DFT results

| compound | symmetry | system | method | remark | A_iso(¹⁷⁷Hf) [MHz] | dipolar ¹⁷⁷Hf hyperfine coupling constant T (A∥ = a_iso + 2T) [MHz] |
|---|---|---|---|---|---|---|
| o-hafnium(IV) oxide | Pca21, #29 | In_Hf, charge 0, spin 1/2, about C1 symmetry, nucleus: Hf with 7 O at 2.04 to 2.22 Å, 2.04 Å from the atom with the most spin | PBEsol on HSE06 geometries | a lower, rearranged state exists; the electron may be partly the host's own; the isotropic part lacks core polarization | -18.3 | 0.30 |